| Compound | System | Theory | Remark | Height along the surface normal, measured from the adsorbate-free slab's topmost heavy atom [angstrom] |
|---|---|---|---|---|
| clean (111) surface of rhodium | O atom (bonded to C; O-C 1.18 Å; one of 4 alike) of intact adsorbed dicobalt hexacarbonyl tert-butylacetylene, coverage 1.01 per nm² | r2SCAN+rVV10 | partly dissociated, with a bond stretched by over 18%; at best metastable, as a reacted form is lower | 2.8 |